| Formula | System | Theory | Remark | Result |
|---|---|---|---|---|
| the reaction IrF6* → IrF5* + F* on Ir(111) precovered with 11.6 Al per nm² | 1.03 nm² cell | harmonic transition-state theory on rev-vdW-DF2 | this method missed its lab check on clean surfaces' barriers; the surface itself rearranges; an adsorbed state may be short-lived; it may split as it lands; the search may have missed a lower arrangement of the layer; no saddle was found on the path; may be too fast, as any rise to the separated fragments isn't counted; further bonds break past the saddle | log10 of the forward rate constant in s⁻¹ (200 °C) 13.0; log10 of the forward rate constant in s⁻¹ (300 °C) 13.1; log10 of the forward rate constant in s⁻¹ (400 °C) 13.1 |
| Al adatom on the La-terminated C15 Al2La(331) surface | non-reconstructed surface, lowest-γ termination | RPBE | the same calculation in r2SCAN missed its lab check on pure metals' adatoms; this ideal face wouldn't be stable in equilibrium | migration barrier (along [-110]) 0.79 eV; migration barrier counted from the lowest metastable state on its path (along [-110]) 0.57 eV |
| substitutional Ti_Hf defect at the (100) 180° domain wall of Pca2_1 Hf0.5Zr0.5O2 | with the tetragonal pattern reversed and the polar layers in register, cations ordered in planes that alternate along c, charge 0, defect at (0, 0, 0) of the non-polar parent's cell, one defect per 51 Å² of wall, wall moving with oxygen crossing the cation plane | r2SCAN on r2SCAN+rVV10 geometries | not checked against measurements | barrier for the same area of wall without the defect 0.105 eV |
| metal-ferroelectric-metal stack of (001)-oriented P4mm PbTiO3 and Pt(001) electrodes at zero bias | 17 cation planes thick, ending in TiO2, fcc Pt strained to fit the film, abrupt single-domain model, with Nb in place of all the outermost cations at its top interface, polarized toward the top interface | TASK on r2SCAN+rVV10 geometries | not checked against measurements | out-of-plane electric field in the film (negative if it opposes the polarization) -0.5 MV/cm |
| beta-silicon nitride | P incorporated on the Si sublattice (P_Si), charge -1, Cs symmetry, atom: the defect's P, with 3 N as neighbours | r2SCAN | further local modes may be missing | single-atom (Einstein) wavenumber (stiffest axis, with all other atoms held) 529 cm-1; single-atom (Einstein) wavenumber (middle axis, with all other atoms held) 443 cm-1; single-atom (Einstein) wavenumber (softest axis, with all other atoms held) 412 cm-1 |
| amorphous Ga-Zn-O with Ga:Zn = 2:1 | Ga atom (bonded to 5 O at 1.91 to 1.99 Å), pristine, quenched model 2 | r2SCAN | such values missed their lab check; a learned potential made the glass; the sign means little, as η is near 1 | quadrupole coupling C_Q of ⁷¹Ga -9.9 MHz; field-gradient asymmetry η 0.93 |
| clean (110) surface of tungsten | reaction Ru(tmm)(CO)3 → Ru(tmm)(CO)2* + CO* (Ru(tmm)(CO)3 = tricarbonyl(trimethylenemethane)ruthenium) at a full inhibitor layer of (dimethylamino)trimethylsilane (bound by SiMe3(NMe2) → SiC5H14N* + ½ H2; 2.0 per nm²), cell footprint 1.48 nm² | optB88-vdW//r2SCAN+rVV10 | not checked against measurements; the inhibitors move aside, over an unknown barrier; the top may be a constrained point on the way into the layer | transition-state energy (relative to the separated reactants) 1.20 eV; shift of the transition-state energy by the inhibitor (inhibited less uninhibited surface, each at its best site) 5.75 eV |
| M-phase (P21/c) HfO2 (110) film with 8 layers of metal ions and vacuum on both sides | 1×2 in-plane supercell, unpassivated | r2SCAN+rVV10 | not checked against measurements | surface stress along the cell's 5.25 Å edge (positive if tensile) -2.44 N/m; surface stress perpendicular to the cell's 5.25 Å edge (positive if tensile) 1.69 N/m; magnitude of the shear surface stress along the cell's 5.25 Å edge 0.24 N/m |